First-principles data

| Formula | Symmetry | Case | Theory | Remark | Result |
|---|---|---|---|---|---|
| dissociation of adsorbed SiBr2N(CH3)2 into adsorbed N(CH3)2 and SiBr2 on Si-terminated C49 TiSi2(021) (lattice parameters a < c < b) | - | - | rev-vdW-DF2 | this method missed its lab check | activation barrier from the adsorbed reactant 0.38 eV |
| HCl attack on a MoO2(OH)-OMoO2OH cluster representing MoO3 with Mo–O bond rupture in aqueous medium | - | 3 more explicit waters, c(etchant) = 1 mol/L, etchant preassembled, direct reaction with no adduct, alternative to the lowest route found | PBE0-D3(BJ)/SMD//B3LYP-D4 | this method missed its lab check; the metal has fewer neighbors than in many solids, so may react far more easily than its film; the metal may hold too few waters; ωB97M-V's barriers on metals are below measured ones; forms with a further bridge, which can be much lower, were left out | Gibbs energy barrier at 25 °C (largest rise from the reactants or any minimum reached first) 84.5 kJ/mol |
| bare wurtzite ZnO(10-10) | - | surface Zn atom (bonded to 3 O, and to N of the adsorbate; 0.1 Å above the adsorbate-free surface's top heavy atom; one of 3 alike) beside the adsorbed product of the step Hf(NMe2)3* → Hf(NMe2)2* + NMe2* (earlier: Hf(NMe2)4 dissociates at its bond to NMe2), coverage 0.75 per nm² | r2SCAN on r2SCAN+rVV10 geometries | the product may have lower forms | Bader charge of Zn (ground state) 1.24 e; Bader charge of Zn (with the core hole, counting its charge) 1.80 e; range of the initial-state Zn 2p3/2 shifts over the like atoms (highest less lowest) 0.12 eV |
| Ge(GeH3)2(OH)-H with aqueous solvation | - | before the bond indicated by the dash is attacked | B3LYP-D4/C-PCM | - | Ge-H distance (bond to the leaving group) 1.544 Å |
| interstitial N in a stack of amorphous HfO2 and amorphous SiO2 between TiN(001) electrodes with 1.7 more O per nm² | - | 2.1 Å from the electrode's outer plane at interface 1 (with the amorphous HfO2), 8.6×10¹³ per cm² | GGA-PBEsol | one site in one model; the defect moves or rebonds away from this site; includes a wider rearrangement of the stack; not checked against measurements | formation energy at the electrode's Fermi level (against N2 molecules) -0.84 eV |
| Zr on W's site beside O on Se's site in free-standing monolayer 2H-WSe2 | - | - | rev-vdW-DF2 | not checked against measurements | formation energy when neutral (from hcp Zr, O2 gas, bcc W and solid Se) -3.26 eV |
| (0001) face of 4H-SiC with a single OH on every outermost silicon | - | reaction O-H* + MoF6 → O-MoF5* + HF, lateral cell area 0.98 nm², under 10 Pa of gas | transition-state theory on optB88-vdW//r2SCAN+rVV10 | r2SCAN+rVV10 missed its lab check on sticking probabilities; a higher saddle may lie on the way; on the hexagonally stacked one of this polytype's two terraces | log10 of the reverse rate constant in s⁻¹ (250 °C) 8.0; log10 of the reaction probability per collision (250 °C) -5.0 |
| (10-10) face of AlN with one F adsorbed on each topmost Al site and one H on each topmost N site | - | etch step *AlF + *NH + HCl(g) → *AlF-Cl + *NH-H (HCl splitting its H-Cl bond over AlF and NH), lateral cell size: 0.93 nm² | rev-vdW-DF2//r2SCAN+rVV10 | not checked against measurements | activation barrier (from the adsorbed state) 2.17 eV; transition-state energy (relative to the separated reactants) 1.80 eV; reverse barrier 0.16 eV |
| BeTe | #216 | laterally shifted antiphase boundary on (110), after in-plane rigid-body translation from the ideal configuration | PBEsol on r2SCAN geometries | not checked against measurements | fault energy 565 mJ/m² |
| SiO2 on (110)-oriented Si0.75Ge0.25 strained to match the silicon lattice | - | Si atom (bonded to 4 Si at 2.38 to 2.54 Å; 1.4 Å from the defect's centre; 0.3 Å into the Si0.75Ge0.25 from the interface) at an O vacancy (charge 0; 0.9 Å into the amorphous SiO2 from the interface) in a stack | PBEsol ΔSCF on HSE06 geometries | atoms' shifts narrowly missed their lab check; one small model of the interface; the frozen core made Si's shifts 12% too large in test molecules | core-level Si 2p binding-energy shift (relative to the mean line inside the Si0.75Ge0.25 without the defect) 0.34 eV; initial-state part of the Si 2p shift (relative to the mean line inside the Si0.75Ge0.25 without the defect) 0.26 eV; final-state (screening) part of the Si 2p shift (relative to the mean line inside the Si0.75Ge0.25 without the defect) 0.08 eV |
| amorphous InGaZnO4 of low density (4.75 g/cm³) | - | Ga atom (bonded to 4 O; 3.71 Å from the defect) at an O vacancy holding one H (charge +1; as H on metal; the missing O was bonded to 2 In and 1 Zn; nearest metals In at 2.1 Å, Zn at 2.5 Å, In at 2.6 Å, Zn at 2.9 Å and Zn at 3.7 Å) | HSE06 on r2SCAN geometries | such values missed their lab check; a learned potential made the glass | quadrupole coupling C_Q of ⁷¹Ga -19.3 MHz |
| F-substituted θ-CuAl2(001) (Al-terminated, one Al → F, site depth 2.3 Å) | - | optimized geometry has F off its nominal site | BEEF-vdW on rescaled rev-vdW-DF2 geometries | the same calculation in rev-vdW-DF2 missed its lab check on pure metals | substitution energy (F taken from gaseous HF minus ½ H2, Al returned to solid Al) 0.26 eV; segregation energy (from the like site 4.7 Å deep, negative if this site is favored) -0.06 eV |
| nitrogen interstitial in an amorphous Al2O3 capacitor stack with Ru(0001) electrodes | - | 1.1 Å from the outermost atomic plane of the electrode at interface 1, 10.5×10¹³ cm⁻² | GGA-PBEsol | one site in one model; not checked against measurements | formation energy at the electrode's Fermi level (against N2 molecules) -1.23 eV |
| gaseous Si(SiMe3)F3 | - | name: trifluoro(trimethylsilyl)silane | ωB97X-D3(BJ) | - | Si-Si distance 2.326 Å; Si-F distance (center to ligand) 1.595 Å; F-Si-F angle (at the central atom) 106 degrees; F-Si-Si angle (at the central atom) 113 degrees |
| amorphous In-Ga oxide (In:Ga = 1:1) | - | O atom (bonded to 1 In and 2 Ga at 1.90 to 2.07 Å), defect-free, quenched sample 1 | LAK on r2SCAN geometries | such values missed their lab check; a learned potential made the glass | quadrupole coupling C_Q of ¹⁷O 5.54 MHz |
| amorphous In-Ga-Zn oxide (In:Ga:Zn = 3:1:2) | - | O atom (neighbours In at 2.06 Å (which has 4 O), In at 2.07 Å (5 O), In at 2.17 Å (5 O); 2.08 Å from the defect) at an O vacancy (charge +2; the missing O was bonded to 2 In and 1 Ga; nearest metals In at 2.3 Å, In at 2.4 Å, Ga at 2.6 Å, Zn at 3.4 Å and Ga at 3.5 Å), 1 eV broadening, energy scale calibrated to ZnO's measured peak | LAK with a full core hole on r2SCAN geometries | not checked against measurements; a learned potential made the glass | peak cross-section of the O K-edge absorption (1st of 2 peaks) 0.84 Mb; peak cross-section of the O K-edge absorption (2nd of 2 peaks) 0.65 Mb |
| amorphous SiOCN with 11% H (modelled as Si40O40N18C10H14) | - | one He atom, at one cell's bottleneck, in a ring of 9 Si, 6 N and 3 O atoms, centred 1.66 Å from the nearest atom of the undisturbed glass, closest contact He to H 1.85 Å, at the transition state | r2SCAN+rVV10 | the glass is a bond-switching model | Bader charge of He -0.02 e; largest displacement of an atom of the glass 0.25 Å; strain energy of the glass 0.03 eV |
| gas-phase reaction Hf(CH3O)3Cp + cyclo[OSiH2OSiH2] → Hf(OSiH2OSiH2OCH3)(CH3O)2Cp | - | second reactant: a molecular model of a siloxane ring of two Si; surface modeled: silica | r2SCAN-D4//ωB97X-D3(BJ) | not checked against measurements | reaction enthalpy at 298 K -166.2 kJ/mol |
| amorphous Si3N4 | - | reaction Si-N + H2S → Si-SH + H-N of one molecule with one Si-N bond, at one 1.74 Å bond picked as typical, with the attacked Si bonded to 4 N, and the leaving N to 3 Si at angles of 109° and 130° to the bond | r2SCAN+rVV10 | this method missed its lab check on reaction energies; a learned potential made the glass; other bonds change too; the attacked bond doesn't fully break | reaction energy (from the free gas and the empty glass, negative if favourable) 2.67 eV |
| pair of neutral He and Ti atoms in vacuum | - | lowest-energy state found, with respect to the isolated atoms | scalar-relativistic PBE0 | not checked against measurements | interaction energy (0.25 Å apart) 716.3 eV; interaction energy (0.3 Å apart) 485.3 eV; interaction energy (0.35 Å apart) 336.8 eV; interaction energy (0.4 Å apart) 239.3 eV; interaction energy (0.45 Å apart) 173.9 eV; interaction energy (0.5 Å apart) 129.3 eV |
| amorphous In-Ga-Zn oxide (In:Ga:Zn = 1:1:4) | - | O atom (bonded to 1 In and 3 Zn at 1.93 to 2.16 Å), defect-free, quenched sample 2 | r²SCAN | such values missed their lab check; a learned potential made the glass | quadrupole coupling C_Q of ¹⁷O -1.98 MHz; field-gradient asymmetry η 0.12 |
| gas-phase dissociation MgCp2 → MgCp + Cp | - | - | B2GP-PLYP-D3(BJ)//ωB97X-D3(BJ) | not checked against measurements | bond dissociation energy at 0 K 3.48 eV |
| the gas-phase reaction WO2(NEt2)2 → WO2(NEt2) + NEt2 | - | - | a collision-limit estimate on PBE0-D3(BJ) | not checked against measurements | log10 of an upper bound on the high-pressure rate constant in s⁻¹ (200 °C) -18.8; log10 of an upper bound on the high-pressure rate constant in s⁻¹ (300 °C) -11.9; log10 of an upper bound on the high-pressure rate constant in s⁻¹ (400 °C) -7.0 |
| Y–Gd co-doped polar o-phase HfO2 (Pca2_1) with Y on 3.12% and Gd on 3.12% of cation sites, compensated by vacancies on 1.56% of O sites | - | σ = 0, Hf30YGdO63 SQS (one configuration), homogeneous P reversal through Pbcm, O anions traversing the metal planes | r²SCAN | not checked against measurements | switching barrier 173.2 meV per formula unit; energy of the reversed state relative to the start, with the dopants left in place 3.3 meV per formula unit; spontaneous polarization (half the charge switched along c) 68.3 μC/cm² |